At the PBEsol level, GB diffusion of Ge in the Σ5 (310)[001] symmetric tilt GB of fcc Cu (remark: the same calculation in r2SCAN missed its lab check) shows a segregation energy from its most stable site in bulk Cu (negative if bound) of -0.38 eV.